Calculated properties

## reaction AlH(Me-amd)* → AlH* + Me-amd* on Al-terminated NiAl(100), Me-amd: N,N'-dimethylacetamidinate
harmonic transition-state theory on RPBE//rev-vdW-DF2 results
log10 of the forward rate coefficient in s⁻¹ at 200 °C: 8.9
log10 of the forward rate coefficient in s⁻¹ at 300 °C: 9.8
log10 of the forward rate coefficient in s⁻¹ at 400 °C: 10.5
common logarithm of the rate constant of the back reaction in s⁻¹ per site, at 300 °C and unit coverages: 5.3

## H loss from Mo(N(CH₃)₂)4* to give Mo(CH₃NCH₂)(N(CH₃)₂)3* and H* on Mo(321) in the presence of 5.4 Al adatoms per nm², surface cell area 1.67 nm²
harmonic transition-state theory on r2SCAN+rVV10//rev-vdW-DF2 results
remark: the same calculation in rev-vdW-DF2 missed its lab check on clean surfaces' barriers; may be too fast, as any rise to the separated fragments isn't counted
log10 of the forward rate coefficient in s⁻¹ at 200 °C: 11.9
log10 of the forward rate coefficient in s⁻¹ at 300 °C: 12.1
log10 of the forward rate coefficient in s⁻¹ at 400 °C: 12.2
log10 of the reactive uptake coefficient per gas-surface collision at T = 300 °C: 0.0

## reaction SiCl₃OC(CH₃)(CHC(CH₃)(O))* → SiCl₂OC(CH₃)(CHC(CH₃)(O))* + Cl* at the Sc/Si-terminated ScSi(010) surface, with lattice constants c < a < b
harmonic transition-state theory on rev-vdW-DF2 results
remark: this method missed its lab check on barriers; a lower, chelated state may have been missed; it probably has a faster way to split
log10 of the forward rate coefficient in s⁻¹ at 200 °C: 12.5
log10 of the forward rate coefficient in s⁻¹ at 300 °C: 12.6
log10 of the forward rate coefficient in s⁻¹ at 400 °C: 12.7

## CHCNH* → CHCN* + H* on Al/Cu-terminated θ-CuAl₂(101)
harmonic transition-state theory on RPBE//rev-vdW-DF2 results
log10 of the forward rate coefficient in s⁻¹ at 200 °C: 5.7
log10 of the forward rate coefficient in s⁻¹ at 300 °C: 7.2
log10 of the forward rate coefficient in s⁻¹ at 400 °C: 8.2
common logarithm of the rate constant of the back reaction in s⁻¹ per site, at 300 °C and unit coverages: 1.2

## SiH₃N(CH₃)₂(ads) → N(CH₃)₂(ads) + SiH₃(ads) on Si-terminated MoSi₂(112) (tetragonal phase) precovered with 14.5×10¹⁴ F atoms/cm², surface cell area 1.24 nm²
harmonic transition-state theory on r2SCAN+rVV10//rev-vdW-DF2 results
remark: the same calculation in rev-vdW-DF2 missed its lab check on clean surfaces' barriers; the surface itself rearranges; the layer has a lower arrangement that the search missed; the barrier may be too high, as the path starts above the reactants' lowest state; the layer rearranges into a higher form than its reference, and a lower one may exist; may include a further rebuilding of the surface; may be too fast, as any rise to the separated fragments isn't counted
log10 of the forward rate coefficient in s⁻¹ at 200 °C: -19.4
log10 of the forward rate coefficient in s⁻¹ at 300 °C: -14.0
log10 of the forward rate coefficient in s⁻¹ at 400 °C: -10.3

## Al(CH₂CHCH₂)(CH₃)* → Al(CH₂CHCH₂)* + CH₃* on Al-terminated Ni₂Al₃(101̄1)
harmonic transition-state theory on r2SCAN+rVV10//rev-vdW-DF2 results
remark: the same calculation in rev-vdW-DF2 missed its lab check on barriers; the barrier may be too low, as DFT didn't follow the whole path
log10 of the forward rate coefficient in s⁻¹ at 200 °C: 3.2
log10 of the forward rate coefficient in s⁻¹ at 300 °C: 4.8
log10 of the forward rate coefficient in s⁻¹ at 400 °C: 5.8
common logarithm of the rate constant of the back reaction in s⁻¹ per site, at 300 °C and unit coverages: 3.5

## decomposition of surface-bound CH₃CH(CH₃)OH to surface-bound CH₃C(CH₃)OH and H on Ir(111) with 7.8 coadsorbed Cl atoms per nm², surface cell area 1.03 nm²
harmonic transition-state theory on optB88-vdW//rev-vdW-DF2 results
remark: the same calculation in rev-vdW-DF2 missed its lab check on clean surfaces' barriers; the layer rearranges into a higher form than its reference, and a lower one may exist; the barrier may be too high, as the path starts above the reactants' lowest state; the search may have missed a lower arrangement of the layer; the barrier may be too low, as DFT didn't follow the whole path; may be too fast, as any rise to the separated fragments isn't counted
log10 of the forward rate coefficient in s⁻¹ at 200 °C: 6.6
log10 of the forward rate coefficient in s⁻¹ at 300 °C: 7.8
log10 of the forward rate coefficient in s⁻¹ at 400 °C: 8.6

## reaction CH₃OH* + F* → CH₃O* + HF* on Ru(0001) precovered with 11.8 F per nm², surface cell area 1.02 nm²
harmonic transition-state theory on RPBE//rev-vdW-DF2 results
remark: only an estimate, as no saddle converged
log₁₀(k1/s⁻¹), forward step, per site with θ = 1 for each adsorbed reactant, T = 200 °C: -0.4
log₁₀(k1/s⁻¹), forward step, per site with θ = 1 for each adsorbed reactant, T = 300 °C: 1.9
log₁₀(k1/s⁻¹), forward step, per site with θ = 1 for each adsorbed reactant, T = 400 °C: 3.6

## elementary step SiH₃N(CH₃)₂* → SiH₂N(CH₃)₂* + H* on CoSi₂(111) (Si termination) with acac pre-adsorbed at 3.4 per nm², 1.49 nm² cell, acac: acetylacetonate
harmonic transition-state theory on rev-vdW-DF2 results
remark: this method missed its lab check on clean surfaces' barriers; the surface itself rearranges; the layer rearranges into a lower form than its reference; an adsorbed state may be short-lived; it may split as it lands; the layer has a lower arrangement that the search missed; counts from the reactant's rearranged layer; the top may be too high, as its layer is in a higher form than the reactant's; may be too fast, as any rise to the separated fragments isn't counted
log10 of the forward rate coefficient in s⁻¹ at 200 °C: -2.4
log10 of the forward rate coefficient in s⁻¹ at 300 °C: -0.4
log10 of the forward rate coefficient in s⁻¹ at 400 °C: 1.0

## formation of Rh(CH₂CHCH)(CO)₂* and H* from Rh(CH₂CHCH₂)(CO)₂* on the Al/Rh-terminated RhAl(110) slab with CH₃CH(CH₂)CH₃ preadsorbed at a surface density of 2.0 nm⁻², surface cell area 1.01 nm²
harmonic transition-state theory on r2SCAN+rVV10//rev-vdW-DF2 results
remark: the same calculation in rev-vdW-DF2 missed its lab check on clean surfaces' barriers; the layer rearranges into a higher form than its reference, and a lower one may exist; the barrier may be too high, as the path starts above the reactants' lowest state; may be too fast, as any rise to the separated fragments isn't counted
log10 of the forward rate coefficient in s⁻¹ at 200 °C: 4.8
log10 of the forward rate coefficient in s⁻¹ at 300 °C: 6.4
log10 of the forward rate coefficient in s⁻¹ at 400 °C: 7.5

## decomposition of adsorbed CC(CF₃)O to adsorbed CF₃CO and adsorbed atomic carbon on the Rh(100) surface
harmonic transition-state theory on rev-vdW-DF2 results
remark: this method missed its lab check on barriers
log10 of the forward rate coefficient in s⁻¹ at 200 °C: 5.5
log10 of the forward rate coefficient in s⁻¹ at 300 °C: 6.8
log10 of the forward rate coefficient in s⁻¹ at 400 °C: 7.7
common logarithm of the rate constant of the back reaction in s⁻¹ per site, at 300 °C and unit coverages: -3.6

## the reaction Ti(CH3)2Cp2* → Ti(CH2)(CH3)Cp2* + H* on Si-terminated C54-TiSi2(111) precovered with 2.8 (Cp) per nm², 1.82 nm² cell
harmonic transition-state theory on optB88-vdW//rev-vdW-DF2 results
remark: the same calculation in rev-vdW-DF2 missed its lab check on clean surfaces' barriers; the layer rearranges into a higher form than its reference, and a lower one may exist; may be too fast, as any rise to the separated fragments isn't counted
log10 of the forward rate coefficient in s⁻¹ at 200 °C: 1.0
log10 of the forward rate coefficient in s⁻¹ at 300 °C: 2.8
log10 of the forward rate coefficient in s⁻¹ at 400 °C: 4.1